Formula, Symmetry, Functional, Electron work function [eV]
(10-12)-oriented RuO3 surface, "P6_322, #182", r²SCAN, 6.62